Simulation summary

formula	space group	theory	volume [Å3/atom]
LaRhF7	P21/c	r2SCAN	15.7
Ca$_{2}$Au$_{3}$Ga$_{5}$	Ibam, #72	r2SCAN	20.0
Ba$_{2}$Mg$_{6}$Zn$_{3}$	P-62m, #189	r2SCAN	27.6
BaSrZnF$_{6}$	P-31c, #163	r2SCAN	17.9